Simulation summary

| Compound | Symmetry | System | Theory | Remark | Result |
|---|---|---|---|---|---|
| intermetallic Co4Pd3Ni3 | P3m1, No. 156 | [11-20] axis strained uniaxially by -1% | HISS | - | theoretical electronic band gap 0.00 eV |
| CaAuLi3 | I4mm | - | WC | - | density of states within about 0.2 eV of the Fermi energy 0.519 states/eV per atom |
| intermetallic Y2CoIr2Pd | C2/m, No. 12 | - | HSE | not the ground state | average volume per atom 17.7 A^3/atom |
| Fe7Ni | Cmmm | - | PET-OMat-S (machine-learned potential) | - | formation energy from the elements 0.00 eV per atom |
| CrPd3Rh5 | Imm2 | - | r2SCAN+rVV10 | doubtful | net magnetic moment μ 0.11 μB/atom |
| RuPd3 | Pm-3m | on the lattice of FePd3 | LAK | doubtful | mean Fermi speed 3.363 10⁵ m/s |
| CuSe (copper selenide) | R3m, No. 160 | - | PBEsol+D3(BJ) | - | theoretical electronic band gap 0.00 eV |
| ordered VSnS1.5Se2.5 | P3m1, No. 156 | NSP calculation | MGGAC | - | density of states within about 0.4 eV of the Fermi energy 0.555 states/eV per atom |
| SrTiH4 (strontium titanium hydride) | R-3m, No. 166 | 8 GPa | r²SCAN | - | lowest Γ-point phonon frequency excluding acoustic modes (imaginary reported as negative) 137.4 cm-1 |
| intermetallic Ce2Pt4ZnSn3 | P-4m2, No. 115 | -1.5% equibiaxial strain in (110) | PET-OMat-S (machine-learned potential) | - | average volume per atom 22.2 A^3/atom |
| intermetallic UCo2Ni2In | Pm, No. 6 | - | r²SCAN | - | average volume per atom 13.8 A^3/atom |
| MgC2 | P42/mnm | - | AM05 | - | theoretical minimum vertical band gap 2.931 eV |
| SrTe3 | P-421m | - | GGA-PBEsol | - | average volume per atom 31.1 A^3/atom |
| ordered PtS0.5Se0.5 | P-4m2, No. 115 | - | GAM | - | formation energy from the elements -0.25 eV per atom |
| intermetallic Hf3PtCu2Zn3 | P-62m, No. 189 | - | r²SCAN | - | theoretical electronic band gap 0.00 eV |
| AgZnNbO4 (silver zinc niobium oxide) | I-4, No. 82 | - | HSE | - | average electron effective mass 0.62 m0 |